Crystal; Case; Method; Remark; Bulk-to-segregation-site energy difference for the solute, substitutional in bulk RuAl as reference (negative = exothermic segregation) [eV]
Zn substituting for Ru at the Σ3 (111)[1-10] symmetric tilt grain boundary in CsCl-type RuAl; substituting for Ru 2.6 Å from the boundary plane, one solute atom per 0.62 nm²; r²SCAN; not checked against measurements; 0.17
Mo on the Ru site at the coincidence interface between RuAl(110) and Ta-terminated TaN(0001) in the WC structure; Ru-site substitutional solute 3.4 Å off the interface plane, 1 solute per 1.51 nm², 6:10 surface-cell ratio, 24.7° in-plane rotation, TaN under 1.6% and -0.5% strain; r²SCAN; "not checked against measurements; an idealized interface, with no sites tried inside the TaN"; 0.06
phosphorus substituted for ruthenium at the coincidence-site-lattice (CSL) interface of RuAl(110) and Ti(0001); substitution at the most compressed Ru site, one solute atom every 1.26 nm², surface cells coinciding 10:18, rotation angle 5.3°, Ti strained -2.2%/-4.2%; r²SCAN; "not checked against measurements; an idealized interface, with no sites tried inside the Ti"; -0.06
Cu substituting for Al at the coincidence interface of RuAl(110) with Si-terminated 3C-SiC(111); substituting on the most open Al site, one solute atom per 1.64 nm², matched at 13:20 surface cells, rotated by 16.1°, SiC strained by 0.8% and -1.3%; r²SCAN; "not checked against measurements; an idealized interface, with no sites tried inside the SiC; the host has moments that may be an artifact"; -0.46